Simulation summary

rev-vdW-DF2 gives CH3CH2CH2CH adsorbed on Ir(211) a d_min(C–Ir), adsorbate C to surface Ir of 2.07 angstrom and a max. C-C bond length (adsorbate) of 1.54 angstrom.